Simulation summary

Crystal; Space group; System; Theory; Remark; Result
ZnAgAsS3; Cc, No. 9; conduction electrons; HSE06 + spin-orbit coupling; -; "Seebeck coefficient (1e+18 cm⁻³ doping, 600 K) -685 μV/K; Seebeck coefficient (1e+19 cm⁻³ doping, 600 K) -488 μV/K; Seebeck coefficient (1e+20 cm⁻³ doping, 600 K) -298 μV/K; Seebeck coefficient (1e+21 cm⁻³ doping, 600 K) -133 μV/K"
vacancy-ordered double perovskite PdCs2I6; -; conduction electrons; HSE06 + spin-orbit coupling; -; "Seebeck coefficient (1e+18 cm⁻³ doping, 600 K) -279 μV/K; Seebeck coefficient (1e+19 cm⁻³ doping, 600 K) -326 μV/K; Seebeck coefficient (1e+20 cm⁻³ doping, 600 K) -161 μV/K; Seebeck coefficient (1e+21 cm⁻³ doping, 600 K) -41 μV/K"
orthorhombic K3SbS4; -; hole carriers; r2SCAN + spin-orbit coupling; -; "Seebeck coefficient (1e+18 cm⁻³ doping, 600 K) 733 μV/K; Seebeck coefficient (1e+19 cm⁻³ doping, 600 K) 535 μV/K; Seebeck coefficient (1e+20 cm⁻³ doping, 600 K) 339 μV/K; Seebeck coefficient (1e+21 cm⁻³ doping, 600 K) 154 μV/K"
Ba3Bi2O6; P-1; holes; HSE06 + spin-orbit coupling; The holes are so heavy that they may hop rather than move in bands, which the calculation assumes; "Seebeck coefficient (1e+18 cm⁻³ doping, 600 K) 704 μV/K; Seebeck coefficient (1e+19 cm⁻³ doping, 600 K) 506 μV/K; Seebeck coefficient (1e+20 cm⁻³ doping, 600 K) 307 μV/K; Seebeck coefficient (1e+21 cm⁻³ doping, 600 K) 108 μV/K"
MgBa2AsP; Cmc2_1, No. 36; conduction electrons; HSE06 + spin-orbit coupling; -; "Seebeck coefficient (1e+18 cm⁻³ doping, 600 K) -503 μV/K; Seebeck coefficient (1e+19 cm⁻³ doping, 600 K) -307 μV/K; Seebeck coefficient (1e+20 cm⁻³ doping, 600 K) -137 μV/K; Seebeck coefficient (1e+21 cm⁻³ doping, 600 K) -65 μV/K"
InNi2Zr2Sb; I-42d, No. 122; hole carriers; r2SCAN + spin-orbit coupling; The undoped crystal's own electrons and holes change the coefficient by 10 μV/K or more up to 10¹⁹ per cm³ at 600 K and up to 10²⁰ at 900 K, and the second set's often at heavier doping and lower temperature too. Those values, of which some even have their sign reversed, hang on the gap, and on giving electrons and holes the same relaxation time. HSE06 gives these bands a gap of 0.58 eV; "Seebeck coefficient (1e+18 cm⁻³ doping, 600 K) -12 μV/K; Seebeck coefficient (1e+19 cm⁻³ doping, 600 K) 522 μV/K; Seebeck coefficient (1e+20 cm⁻³ doping, 600 K) 370 μV/K; Seebeck coefficient (1e+21 cm⁻³ doping, 600 K) 176 μV/K"
ZnBaAs2O7; P2_1/c, No. 14; conduction electrons; r2SCAN + spin-orbit coupling; -; "Seebeck coefficient (1e+18 cm⁻³ doping, 600 K) -481 μV/K; Seebeck coefficient (1e+19 cm⁻³ doping, 600 K) -286 μV/K; Seebeck coefficient (1e+20 cm⁻³ doping, 600 K) -116 μV/K"
InGeTe3; R-3, No. 148; hole carriers; HSE06 + spin-orbit coupling; -; "Seebeck coefficient (1e+18 cm⁻³ doping, 600 K) 560 μV/K; Seebeck coefficient (1e+19 cm⁻³ doping, 600 K) 366 μV/K; Seebeck coefficient (1e+20 cm⁻³ doping, 600 K) 198 μV/K; Seebeck coefficient (1e+21 cm⁻³ doping, 600 K) 83 μV/K"
NbErO4; C2/c, No. 15; conduction electrons; r2SCAN + spin-orbit coupling; -; "Seebeck coefficient (1e+18 cm⁻³ doping, 600 K) -767 μV/K; Seebeck coefficient (1e+19 cm⁻³ doping, 600 K) -569 μV/K; Seebeck coefficient (1e+20 cm⁻³ doping, 600 K) -372 μV/K; Seebeck coefficient (1e+21 cm⁻³ doping, 600 K) -187 μV/K"
Ba3Si6O9N4; P3, No. 143; conduction electrons; r2SCAN + spin-orbit coupling; -; "Seebeck coefficient (1e+18 cm⁻³ doping, 600 K) -480 μV/K; Seebeck coefficient (1e+19 cm⁻³ doping, 600 K) -285 μV/K; Seebeck coefficient (1e+20 cm⁻³ doping, 600 K) -114 μV/K; Seebeck coefficient (1e+21 cm⁻³ doping, 600 K) -29 μV/K"
Sr2BaS3; P-3m1, No. 164; conduction electrons; HSE06 + spin-orbit coupling; -; "Seebeck coefficient (1e+18 cm⁻³ doping, 600 K) -589 μV/K; Seebeck coefficient (1e+19 cm⁻³ doping, 600 K) -391 μV/K; Seebeck coefficient (1e+20 cm⁻³ doping, 600 K) -202 μV/K; Seebeck coefficient (1e+21 cm⁻³ doping, 600 K) -60 μV/K"
Sn2Ni2NbSc; R3m, No. 160; conduction electrons; HSE06 + spin-orbit coupling; -; "Seebeck coefficient (1e+18 cm⁻³ doping, 600 K) -472 μV/K; Seebeck coefficient (1e+19 cm⁻³ doping, 600 K) -459 μV/K; Seebeck coefficient (1e+20 cm⁻³ doping, 600 K) -267 μV/K; Seebeck coefficient (1e+21 cm⁻³ doping, 600 K) -96 μV/K"
CaGaB3O7; Cmme; electrons; r2SCAN + spin-orbit coupling; -; "Seebeck coefficient (1e+18 cm⁻³ doping, 600 K) -526 μV/K; Seebeck coefficient (1e+19 cm⁻³ doping, 600 K) -330 μV/K; Seebeck coefficient (1e+20 cm⁻³ doping, 600 K) -150 μV/K; Seebeck coefficient (1e+21 cm⁻³ doping, 600 K) -43 μV/K"
Be2TeS; I-42d, No. 122; conduction electrons; HSE06 + spin-orbit coupling; -; "Seebeck coefficient (1e+18 cm⁻³ doping, 600 K) -551 μV/K; Seebeck coefficient (1e+19 cm⁻³ doping, 600 K) -355 μV/K; Seebeck coefficient (1e+20 cm⁻³ doping, 600 K) -173 μV/K; Seebeck coefficient (1e+21 cm⁻³ doping, 600 K) -50 μV/K"
Sc2O2S; P63/mmc; electrons; HSE06 + spin-orbit coupling; -; "Seebeck coefficient (1e+18 cm⁻³ doping, 600 K) -608 μV/K; Seebeck coefficient (1e+19 cm⁻³ doping, 600 K) -411 μV/K; Seebeck coefficient (1e+20 cm⁻³ doping, 600 K) -219 μV/K; Seebeck coefficient (1e+21 cm⁻³ doping, 600 K) -71 μV/K"
sulfohalite (Na6S2O8ClF); -; hole carriers; r2SCAN + spin-orbit coupling; The holes are so heavy that they may hop rather than move in bands, which the calculation assumes; "Seebeck coefficient (1e+18 cm⁻³ doping, 600 K) 929 μV/K; Seebeck coefficient (1e+19 cm⁻³ doping, 600 K) 731 μV/K; Seebeck coefficient (1e+20 cm⁻³ doping, 600 K) 532 μV/K; Seebeck coefficient (1e+21 cm⁻³ doping, 600 K) 331 μV/K"
Sr2Ba2P2O; I4/mmm, No. 139; hole carriers; r2SCAN + spin-orbit coupling; The undoped crystal's own electrons and holes change the coefficient by 10 μV/K or more up to 10¹⁸ per cm³ at 900 K, and the second set's often at heavier doping and lower temperature too. Those values hang on the gap, and on giving electrons and holes the same relaxation time. r2SCAN usually makes a gap too narrow. HSE06 gives these bands a gap of 1.19 eV; "Seebeck coefficient (1e+18 cm⁻³ doping, 600 K) 577 μV/K; Seebeck coefficient (1e+19 cm⁻³ doping, 600 K) 383 μV/K; Seebeck coefficient (1e+20 cm⁻³ doping, 600 K) 212 μV/K; Seebeck coefficient (1e+21 cm⁻³ doping, 600 K) 110 μV/K"
Cs2SiSe4; C2/m; holes; r2SCAN + spin-orbit coupling; -; "Seebeck coefficient (1e+18 cm⁻³ doping, 600 K) 670 μV/K; Seebeck coefficient (1e+19 cm⁻³ doping, 600 K) 472 μV/K; Seebeck coefficient (1e+20 cm⁻³ doping, 600 K) 274 μV/K; Seebeck coefficient (1e+21 cm⁻³ doping, 600 K) 84 μV/K"
PtBa2H6; Cmce, No. 64; conduction electrons; r2SCAN + spin-orbit coupling; -; "Seebeck coefficient (1e+18 cm⁻³ doping, 600 K) -640 μV/K; Seebeck coefficient (1e+19 cm⁻³ doping, 600 K) -442 μV/K; Seebeck coefficient (1e+20 cm⁻³ doping, 600 K) -252 μV/K; Seebeck coefficient (1e+21 cm⁻³ doping, 600 K) -104 μV/K"
Hg2GeO4; Fddd, No. 70; conduction electrons; r2SCAN + spin-orbit coupling; -; "Seebeck coefficient (1e+18 cm⁻³ doping, 600 K) -488 μV/K; Seebeck coefficient (1e+19 cm⁻³ doping, 600 K) -292 μV/K; Seebeck coefficient (1e+20 cm⁻³ doping, 600 K) -119 μV/K"
RhTaSi; Pnma, No. 62; hole carriers; r2SCAN + spin-orbit coupling; The undoped crystal's own electrons and holes change the coefficient by 10 μV/K or more up to 10²¹ per cm³ at 300 K, up to 10²¹ at 600 K and up to 10²¹ at 900 K, and the second set's often at heavier doping and lower temperature too. Those values hang on the overlap, and on giving electrons and holes the same relaxation time. HSE06 gives these bands no gap; "Seebeck coefficient (1e+18 cm⁻³ doping, 600 K) 8 μV/K; Seebeck coefficient (1e+19 cm⁻³ doping, 600 K) 8 μV/K; Seebeck coefficient (1e+20 cm⁻³ doping, 600 K) 9 μV/K; Seebeck coefficient (1e+21 cm⁻³ doping, 600 K) 14 μV/K"
SbB3O6; C2, No. 5; conduction electrons; r2SCAN + spin-orbit coupling; -; "Seebeck coefficient (1e+18 cm⁻³ doping, 600 K) -580 μV/K; Seebeck coefficient (1e+19 cm⁻³ doping, 600 K) -383 μV/K; Seebeck coefficient (1e+20 cm⁻³ doping, 600 K) -195 μV/K; Seebeck coefficient (1e+21 cm⁻³ doping, 600 K) -66 μV/K"
Sr4Al6O16S; I-43m, No. 217; hole carriers; r2SCAN + spin-orbit coupling; -; "Seebeck coefficient (1e+18 cm⁻³ doping, 600 K) 671 μV/K; Seebeck coefficient (1e+19 cm⁻³ doping, 600 K) 473 μV/K; Seebeck coefficient (1e+20 cm⁻³ doping, 600 K) 278 μV/K; Seebeck coefficient (1e+21 cm⁻³ doping, 600 K) 102 μV/K"
CaGa2TeO6; C2/c; holes; HSE06 + spin-orbit coupling; -; "Seebeck coefficient (1e+18 cm⁻³ doping, 600 K) 804 μV/K; Seebeck coefficient (1e+19 cm⁻³ doping, 600 K) 605 μV/K; Seebeck coefficient (1e+20 cm⁻³ doping, 600 K) 407 μV/K; Seebeck coefficient (1e+21 cm⁻³ doping, 600 K) 208 μV/K"
NiMgF6; R-3, No. 148; conduction electrons; HSE06 + spin-orbit coupling; The electrons are so heavy that they may hop rather than move in bands, which the calculation assumes; "Seebeck coefficient (1e+18 cm⁻³ doping, 600 K) -861 μV/K; Seebeck coefficient (1e+19 cm⁻³ doping, 600 K) -663 μV/K; Seebeck coefficient (1e+20 cm⁻³ doping, 600 K) -464 μV/K; Seebeck coefficient (1e+21 cm⁻³ doping, 600 K) -266 μV/K"
AgCaSeF; P4/nmm, No. 129; hole carriers; r2SCAN + spin-orbit coupling; -; "Seebeck coefficient (1e+18 cm⁻³ doping, 600 K) 697 μV/K; Seebeck coefficient (1e+19 cm⁻³ doping, 600 K) 500 μV/K; Seebeck coefficient (1e+20 cm⁻³ doping, 600 K) 307 μV/K; Seebeck coefficient (1e+21 cm⁻³ doping, 600 K) 137 μV/K"
NaKSO4; P-3m1, No. 164; conduction electrons; r2SCAN + spin-orbit coupling; -; "Seebeck coefficient (1e+18 cm⁻³ doping, 600 K) -503 μV/K; Seebeck coefficient (1e+19 cm⁻³ doping, 600 K) -308 μV/K; Seebeck coefficient (1e+20 cm⁻³ doping, 600 K) -131 μV/K"
V3BiSr2O11; P-1, No. 2; conduction electrons; HSE06 + spin-orbit coupling; The electrons are so heavy that they may hop rather than move in bands, which the calculation assumes; "Seebeck coefficient (1e+18 cm⁻³ doping, 600 K) -770 μV/K; Seebeck coefficient (1e+19 cm⁻³ doping, 600 K) -571 μV/K; Seebeck coefficient (1e+20 cm⁻³ doping, 600 K) -372 μV/K; Seebeck coefficient (1e+21 cm⁻³ doping, 600 K) -168 μV/K"
La5O2NS4; C2/m; holes; HSE06 + spin-orbit coupling; -; "Seebeck coefficient (1e+18 cm⁻³ doping, 600 K) 644 μV/K; Seebeck coefficient (1e+19 cm⁻³ doping, 600 K) 446 μV/K; Seebeck coefficient (1e+20 cm⁻³ doping, 600 K) 244 μV/K; Seebeck coefficient (1e+21 cm⁻³ doping, 600 K) 18 μV/K"
Mg(BF4)F; C2/c; holes; r2SCAN + spin-orbit coupling; The holes are so heavy that they may hop rather than move in bands, which the calculation assumes; "Seebeck coefficient (1e+18 cm⁻³ doping, 600 K) 893 μV/K; Seebeck coefficient (1e+19 cm⁻³ doping, 600 K) 694 μV/K; Seebeck coefficient (1e+20 cm⁻³ doping, 600 K) 496 μV/K; Seebeck coefficient (1e+21 cm⁻³ doping, 600 K) 297 μV/K"
SnCdF6; R-3, No. 148; conduction electrons; HSE06 + spin-orbit coupling; -; "Seebeck coefficient (1e+18 cm⁻³ doping, 600 K) -501 μV/K; Seebeck coefficient (1e+19 cm⁻³ doping, 600 K) -305 μV/K; Seebeck coefficient (1e+20 cm⁻³ doping, 600 K) -129 μV/K"
Cd3HgTe4; P-4m2, No. 115; hole carriers; r2SCAN + spin-orbit coupling; The undoped crystal's own electrons and holes change the coefficient by 10 μV/K or more up to 10¹⁸ per cm³ at 600 K and up to 10¹⁹ at 900 K, and the second set's often at heavier doping and lower temperature too. Those values, of which some even have their sign reversed, hang on the gap, and on giving electrons and holes the same relaxation time. r2SCAN usually makes a gap too narrow. HSE06 gives these bands a gap of 0.84 eV; "Seebeck coefficient (1e+18 cm⁻³ doping, 600 K) 512 μV/K; Seebeck coefficient (1e+19 cm⁻³ doping, 600 K) 353 μV/K; Seebeck coefficient (1e+20 cm⁻³ doping, 600 K) 168 μV/K; Seebeck coefficient (1e+21 cm⁻³ doping, 600 K) 60 μV/K"